DFT results

Formula & Space group & Functional & Volume [Å³/atom] \\
\hline
orthorhombic YCoC₂ & No. 38 & DFT-PBEsol & 11.7 \\